Calculated properties

Within DFT (r2SCAN), monoclinic CsLiAgCl2I (P21) is found to have a highest zone-center phonon frequency of the computed cell of 418.7 cm-1 and an E_mix (ref. CsLi2Cl2I and CsAg2Cl2I, both P21/m) of 12.27 meV per atom. rhombohedral tin telluride was studied in DFT (LDA), where its highest zone-center phonon frequency of the computed cell equals 90.80 cm-1. tetragonal Cs3Au2Cl (P4/mmm) was studied in DFT (r2SCAN), where its highest zone-center phonon frequency of the computed cell equals 120.6 cm-1. FeMn4 (I4/m) (at 12 GPa) was studied in PET-OMat-S (machine-learned potential), where its highest zone-center phonon frequency of the computed cell equals 295.1 cm-1. Within PET-OMAD-S (machine-learned potential), orthorhombic ScRhZn2Cd2 (Imm2) is found to have a highest zone-center phonon frequency of the computed cell of 319.1 cm-1. orthorhombic LaLuSe2F2 (Amm2) was studied in hybrid DFT (HSE06), where its highest zone-center phonon frequency of the computed cell equals 426.5 cm-1 and its E_mix (ref. LuSeF and LaSeF, both Cmcm) equals 30.09 meV per atom. tetragonal CsCuPo (P4/nmm) was studied in PET-MAD-S 1.6 (machine-learned potential), where its highest zone-center phonon frequency of the computed cell equals 107.4 cm-1. Within DFT (r2SCAN), CsBaBi (P4/nmm) is found to have a highest zone-center phonon frequency of the computed cell of 106.7 cm-1. orthorhombic BSeCl (Amm2) was studied in rVV10, where its highest zone-center phonon frequency of the computed cell equals 978.6 cm-1. tetragonal Cs2MgPbS4 (I-42m) was studied in DFT (r2SCAN), where its highest zone-center phonon frequency of the computed cell equals 328.3 cm-1. monoclinic BaMnSO (P21/m) was studied in hybrid DFT (HSE06), where its highest zone-center phonon frequency of the computed cell equals 645.9 cm-1. Al4Te3SeAt4 (P1) was studied in rVV10, where its highest zone-center phonon frequency of the computed cell equals 362.7 cm-1 and its E_mix (ref. AlSeAt and AlTeAt, both C2/m) equals 4.826 meV per atom. Within PET-OMat-S (machine-learned potential), Nb2Mo3 (Fmmm) is found to have a highest zone-center phonon frequency of the computed cell of 250.8 cm-1. Within r2SCAN+D3(BJ), trigonal TiAs2O6F2 (P-3m1) is found to have a highest zone-center phonon frequency of the computed cell of 1034 cm-1. Fr2Au2SeS (Amm2) was studied in DFT (r2SCAN), where its highest zone-center phonon frequency of the computed cell equals 328.9 cm-1 and its E_mix (ref. FrAuSe and FrAuS, both Cmcm) equals 1.554 meV per atom. Within r2SCAN+D3(BJ)-ATM, monoclinic Na2H2ClF3 (Pm) is found to have a highest zone-center phonon frequency of the computed cell of 2150 cm-1 and an E_mix (ref. NaHF2 and NaHCl2, both Pnnm) of 33.24 meV per atom.